Computed values

According to r2SCAN+rVV10, CsRbKI$_3$ (P2$_1$/m) has a mean Bader effective charge Q$_B$ of Cs of 0.82 e, a mean Bader effective charge Q$_B$ of Rb of 0.83 e, a mean Bader effective charge Q$_B$ of K of 0.82 e and a mean Bader effective charge Q$_B$ of I of -0.82 e.